First-principles data

the gas-phase reaction Al(EtCp) → Al(CH3) + cyclo[C(CH2)CHCHCHCH] by r2SCAN+rVV10//PBE0-D3(BJ) (remark: the same calculation in ωB97M-V missed its lab check on main-group barriers; the saddle lies below the separated products) → ΔH‡ at 298 K for one step 234.8 kJ mol⁻¹
neutral B atom interacting with a neutral As atom in vacuum, Φ = V/VC, with VC the bare-nucleus Coulomb repulsion, lowest electronic state found by scalar-relativistic r2SCAN (remark: not checked against measurements) → φ(r = 1.4 Å) 0.000553, φ(r = 1.5 Å) -0.000625, φ(r = 1.6 Å) -0.00151
Si0.5Ge0.5(100)(2×1) surface with one hydrogen atom bonded to each end of every dimer, S atom (in ClOS; bonded to O and Cl) of reacted SOCl2 (split into ClOS (on Si) and Cl (on Ge)), 0.82 nm⁻² coverage by r2SCAN ΔSCF on r2SCAN+rVV10 geometries (remark: not checked against measurements; one random arrangement of the alloy; other products may be lower; less sure, as electrons probably drifted into a level that the hole pulls down) → S 2p3/2 XPS chemical shift with respect to S bound to O and 2 Cl in gas-phase SOCl2 -5.19 eV, final-state (screening) part of the S 2p3/2 shift (relative to S bonded to O and 2 Cl in gaseous SOCl2) -2.18 eV
intrinsic (111) stacking fault in compositionally disordered zinc-blende Ga0.25Al0.75P, solute atoms not allowed to segregate by r2SCAN → fault-normal expansion 0.023 Å